Calculated properties

At the HSE level, Pt7Cu [No. 225] shows an electronic DOS in a window of about ±0.2 eV centered on the Fermi energy of 0.781 states/eV per atom. At the rVV10 level, Sn3S2Se2Te2 [No. 156] (on the lattice of Pt3S2Se2Te2) shows an electronic DOS in a window of about ±0.2 eV centered on the Fermi energy of 0.394 states/eV per atom. At the r²SCAN level, CaAuSi3 [I4mm] shows an electronic DOS in a window of about ±0.2 eV centered on the Fermi energy of 0.239 states/eV per atom, a Drude ħω_p (rms average over x, y and z) of 5.501 eV, an ab-plane unscreened plasma frequency of 6.402 eV, a direction-averaged resistivity scaling figure of merit (ρ0λ) of 16.02 10⁻¹⁶ Ω m² and an ab-plane ρ × λ of 12.27 10⁻¹⁶ Ω m². At the DFT-LDA level, NbPt2 [No. 139] shows an electronic DOS in a window of about ±0.2 eV centered on the Fermi energy of 0.476 states/eV per atom and an avg. Fermi velocity vF of 4.747 10⁵ m/s.